Simulation summary

Compound, Case, Theory, Remark, Result
clean Ge(001)-2×1, "reaction GaCl3(g) → GaCl2* + Cl* (dissociative adsorption; the two halves go to opposite ends of two neighbouring dimers) at whichever two nearby dimer atoms give the lowest path (bare Ge and bare Ge), 2.56 nm² cell", HSE06-D3(BJ)//r²SCAN+rVV10, not checked against measurements; other bonds change too, reaction energy relative to the separated reactants -2.48 eV
clean Cu(111), "band of the bend of CH bonded to two C (mixed with the skeletal bend at C bonded to two C and N; the 8th highest in wavenumber of 8 such; one mode per cell) at the reacting site after the step aniline → NHPh* + H* (aniline dissociates at a bond to H), slab model with a cell area of 0.9 nm²", rev-vdW-DF2, not checked against measurements; the product may have lower forms, out-of-plane IR intensity per cell 33 km/mol
amorphous SiO2 with a surface OH density of 4.1 nm⁻², "F atom (bonded to Si of the surface; one of 2 alike) of reacted NF3 (split into FNO (with O from the slab, with no bond to the surface) and 2 × F (on Si)), coverage 0.69 × 10¹⁴ cm⁻²", r²SCAN ΔSCF on r²SCAN+rVV10 geometries, "not checked against measurements; one small patch, and a learned potential made the glass; the surface is metastable, as it has a lower form; other products may be lower", F 1s core-level shift (CLS) from the line of F bound to N in gas-phase NF3 -2.03 eV; initial-state term of ΔEB(F 1s) relative to F attached to N in NF3 gas -1.72 eV; final-state effect on the F 1s core-electron binding energy shift from F bonded to N in gaseous NF3 -0.31 eV
clean Ru(0001), "reaction [C2H3O2]* + Hf(MeCp)2Me(OMe) → Me* + [C2H3O2]Hf(MeCp)2(OMe)* (Hf(MeCp)2Me(OMe) = methoxo(methyl)bis(methylcyclopentadienyl)hafnium) at a full inhibitor layer of acetic acid (bound by AcOH → C2H3O2* + ½ H2; 7.6 per nm²), less one molecule per cell,, 1.57 nm² periodic slab model", r²SCAN+rVV10, not checked against measurements, energy of the adsorbed products relative to the separated reactants -1.25 eV
Cr23C6-type B6Ni23, -, optB88-vdW//rev-vdW-DF2, not checked against measurements, formation enthalpy at 298 K including harmonic vibrational contributions -0.175 eV atom⁻¹
"hydroxylated monoclinic HfO2(-111) surface (2.3 terminal OH/nm², 2.3 bridging OH/nm²)", "N atom (bonded to 2 C and Si, and to Hf of the surface) of intact adsorbed SiMe3(NMe2), coverage 0.76 × 10¹⁴ cm⁻²", r²SCAN+rVV10, -, r(N-C) 1.49 Å; r(N-Si) 1.83 Å; bond length between adsorbate N and surface Hf 2.52 Å; height above the topmost non-hydrogen atom of the adsorbate-free surface 1.0 Å
vacuum-separated Hf0.5Zr0.5O2 (110) slab containing 8 cation layers and constructed from the monoclinic structure (space group P21/c), "alternating Hf and Zr planes, in-plane lattice parameters relaxed, as-cut areas used, clean surfaces", r²SCAN+rVV10, not checked against measurements, specific surface energy (mean of both faces) 1.77 J/m²; ΔE_tot w.r.t. the bulk P21/c phase 526.6 meV per cation; total energy of the corresponding bulk phase relative to the bulk m-phase (P21/c) 0.4 meV per cation; magnitude of the vacuum-level step across the film 0.02 eV
aqueous half-reaction [MoCl2(OH)3(H2O)]⁻ + H⁺ + e⁻ ⇌ [MoCl2(OH)2(H2O)2]⁻, -, ωB97M-V/SMD//B3LYP-D4 with 12 explicit outer waters, the method's mean absolute error on like measurements is 0.19 V, standard potential E° vs. SHE 0.07 V
gaseous Ru(C6H6)(C4H6), name: (benzene)(butadiene)ruthenium, ωB97M-V//ωB97X-D3(BJ), not checked against measurements, vertical ionisation energy (VIE) 6.83 eV; adiabatic ionization potential 6.26 eV
"anion dissociation (FeI(CO)4⁻ → Fe(CO)4⁻ + I, gas phase)", -, ωB97M-V//ωB97X-D3(BJ), not checked against measurements; the double hybrid and the other functionals disagree, energy change on dissociation at 0 K 2.65 eV
one chromium atom on an unsupported GaSe monolayer with one selenium vacancy on the upper side, transition-state structure for through-plane migration across the sheet, r²SCAN+rVV10, "the highest hop lies on one face, not in the crossing", structural deformation energy of the sheet 1.17 eV
bare TiN(100), "reaction [C5H7O2]* + MoF6 → F* + [C5H7O2]MoF5* at a full inhibitor layer of acetylacetone (enol) (bound by Hacac → C5H7O2* + ½ H2; 3.4 per nm²), 1.78 nm² cell", r²SCAN+rVV10, "not checked against measurements; from a constrained structure, not a true saddle; its electronic state is in doubt", ΔETS (vs. separated reactants) 0.64 eV
Σ5 (001) twist grain boundary in bcc Nb, -, RPBE, the same calculation in r2SCAN missed its lab check, interfacial energy of the grain boundary 1.259 J/m²
non-crystalline In–Ga–Zn oxide with [In]:[Ga]:[Zn] = 3:2:1, "In atom (with a share of the trapped electrons; neighbours O at 2.07, 2.18, 2.22, 2.31 and 2.48 Å; nearest metal In at 2.87 Å; 4.16 Å from the defect) at interstitial H (charge -1; as a hydroxyl; nearest metals Zn at 2.5 Å, Ga at 2.5 Å, In at 2.7 Å, In at 2.8 Å and Ga at 3.0 Å)", HSE06 ΔSCF on r²SCAN geometries, "not checked against measurements; a learned potential made the glass; metals trap two of the electrons, and in HSE06 such forms are almost never as stable as charge +1; without the cell's charged background, about 0.2 eV higher per unit of positive charge", "EB(In 3d) − ⟨EB(In 3d, defect-free film)⟩ -0.24 eV"
clean Rh(111), "C atom (bonded to 2 O and C, and to Rh of the surface) of intact adsorbed CF3COOH, coverage 1.01 × 10¹⁴ cm⁻²", RPBE ΔSCF on r²SCAN+rVV10 geometries, not checked against measurements, C 1s core-level shift relative to C bonded to 2 O and one C in gas-phase CF3COOH after adding the work function of the adsorbate-free surface -4.73 eV
bixbyite In2O3, "Ti incorporated on the In sublattice, energetically preferred configuration in each charge state", r2SCAN, not checked against measurements, "lowest principal value of the elastic dipole tensor for q = +1, EF = E_VBM (positive = expansive) -8.2 eV; P2 (principal elastic dipole components ordered P1 ≤ P2 ≤ P3, positive = expansive), q = +1, EF = E_VBM -7.9 eV; highest principal component of the elastic dipole tensor, P_max (charge state +1, Fermi level at the valence band maximum, positive for expansion of the host) -7.4 eV"